Calculated properties

Q: What does rev-vdW-DF2 give for the band of the Hf-O stretch of OH bonded to Hf (mixed with the bend of OH bonded to Hf; the 3rd highest in wavenumber of 3 such; 2 modes per cell) at the reacting site before the step Hf-O-H* + InMe3 → Hf-O-InMe2* + CH4 (earlier: HfCl4 binds at O-H and loses Cl as HCl, then H2O replaces the grafted group's Cl with OH, releasing HCl (three times)) on alpha-cristobalite SiO2 (101) surface carrying 4.9 × 10¹⁴ single silanols/cm² (1.6 nm² surface cell) (remark: such values missed their lab check in r2SCAN+rVV10)?
A: The harmonic vibrational frequency (intensity-weighted average) is 531 1/cm.